## interfacial Cu in the Ir(111)/N-TaN(0001) coincidence interface (N-terminated TaN, WC structure type), areal solute density 1/1.02 nm⁻², commensurate 16:13 surface cells, θ = 13.9°, ε(TaN) = 2.7%, 2.7%
DFT-r2SCAN results
remark: not checked against measurements; an idealized interface, with no sites tried inside the TaN
E_seg at the most favorable segregation site, relative to a substitutional site in bulk Ir (negative if bound): -0.88 eV

## tantalum carbide (TaC) in Fm-3m, scandium diffusion via vacancies, substitutional on the Ta site, paired with V_Ta
DFT-r2SCAN results
remark: not checked against measurements
solute–vacancy binding energy (positive = attractive): -0.10 eV